First-principles data

decomposition of adsorbed CHCCHCHCHC to adsorbed CHCCH and adsorbed CHCHC on the Rh(211) surface; r2SCAN+rVV10//rev-vdW-DF2 (remark: the same calculation in rev-vdW-DF2 missed its lab check; the slab's lower magnetic state isn't used); activation energy from the adsorbed reactant: 1.34 eV
Cu(111) (clean) vs. a-SiO₂ (4.1 OH nm⁻²), initial uptake of trichloro(cyclopentadienyl)hafnium after the inhibitor aniline (100 Pa; a full layer wherever it stays), p_precursor = 10 Pa; transition-state theory on rev-vdW-DF2//r2SCAN+rVV10 (no better than guessing on published processes) (remark: this method missed its lab check on sticking probabilities; first steps on ideal surfaces, not a film's selectivity; one patch of a glass that a learned potential made; the limits are for a further step that takes 1 s or no time; the slab has a lower form; this approach missed its lab check on selectivity; uptake on Cu(111) is rough; uptake on SiO2 may be too low); log10 uptake-rate ratio, Cu(111) over SiO₂, at 150 °C (lower bound): -7.4; log10 uptake-rate ratio, Cu(111) over SiO₂, at 250 °C (lower bound): -8.1; log10 uptake-rate ratio, Cu(111) over SiO₂, at 350 °C (lower bound): -8.6; upper limit of log10(R_Cu(111)/R_SiO₂) for uptake at 150 °C: 2.1; upper limit of log10(R_Cu(111)/R_SiO₂) for uptake at 250 °C: 2.4; upper limit of log10(R_Cu(111)/R_SiO₂) for uptake at 350 °C: 2.3
cubic In₂O₃, Se_O, lowest-energy configuration for each charge state; DD-r2SCAN (remark: not checked against measurements); (+2/0) CTL above the VBM: 2.11 eV; dε(+2/0)/dP, referenced to the VBM: 0 meV/GPa; pressure coefficient of the energy separation from the (+2/0) level up to the CBM: 36 meV/GPa
gas-phase dissociative electron attachment e⁻ + VEtCl3 → VCl3 + C2H5⁻; B2GP-PLYP-D3(BJ)//ωB97X-D3(BJ) (remark: not checked against measurements; spin-contaminated); 0 K thermochemical threshold energy: 2.01 eV
La3Te4 (space group I-43d), r2SCAN structure; r2SCAN + SOC + Boltzmann transport with a constant mean free path (remark: the same calculation in r2SCAN missed its lab check; without dispersion, so weakly bound layers or chains may lie too far apart); normal Hall coefficient at 295 K (low field, negative for n-type conduction): -13.2 ×10⁻¹⁰ m³/C
gaseous gallium tribromide (GaBr3), Ga atom (bonded to 3 Br), molecule in vacuo; PBEsol ΔSCF on r2SCAN+rVV10 geometries (remark: its lab check passed, but lacked some of these elements); Ga 2p3/2 core-level shift with respect to Ga bound to 3 C in gaseous Ga(CH3)3: 2.44 eV
MoH(ads) + H(ads) → Mo(ads) + H₂(ads) on Si-terminated Mo₃Si(110); RPBE//rev-vdW-DF2 (remark: this method puts whole depositions too far uphill); ΔE_rxn (species adsorbed separately): 0.06 eV
gaseous SeF3, name: selenium trifluoride; ωB97X-D3(BJ); zero-point vibrational energy: 0.166 eV
Zn₀.₆₇Mg₀.₃₃O (wurtzite), Sn content 4.17% of cation sites, compensating cation vacancies 4.17% of cation sites, stress-free, Zn₂₈Mg₁₆Sn₂O₄₈ SQS supercell, one configuration; LDA (remark: not checked against measurements; functionals disagree widely); kt^2: 24.0 %
gas-phase dissociative electron attachment e⁻ + Se(OH)(OEt) → Se(OH)⁻ + OEt; CCSD(T)//ωB97X-D3(BJ) (remark: not checked against measurements; a structure keeps a stray imaginary mode); 0 K thermochemical threshold energy: 0.74 eV
a-InGaZnO₄ (cooling rate 3 K/ps), In atom (bonded to 6 O; 3.13 Å from the defect) at interstitial H (charge -1; as a hydroxyl; nearest metals Ga at 2.3 Å, Zn at 2.5 Å, Zn at 2.6 Å, In at 3.0 Å and Zn at 3.1 Å); HSE06 on r2SCAN geometries (remark: such values missed their lab check, which had only other elements; a learned potential made the glass; it may ionize in a larger cell; metals trap two of the electrons, and in HSE06 such forms are almost never as stable as charge +1); ¹¹⁵In NQCC (C_Q): 173 MHz
one substitutional phosphorus atom on the molybdenum sublattice 4.6 Å beneath the Mo/Si-terminated (110) facet of tetragonal-phase MoSi₂, P shifts off the site during geometry optimization; rev-vdW-DF2 (remark: this method missed its lab check on pure metals); ΔE_sub (P from PH₃(g) − 3/2 H₂(g), Mo to Mo(s)): 4.15 eV